First-principles data

## an isolated pair of neutral Si and P atoms, lowest electronic state found, relative to the separate atoms
scalar-relativistic PBE0 results
remark: not checked against measurements
interaction energy at a separation of 1.5 Å: 2.809 eV
interaction energy at a separation of 1.6 Å: -0.207 eV
interaction energy at a separation of 1.8 Å: -3.031 eV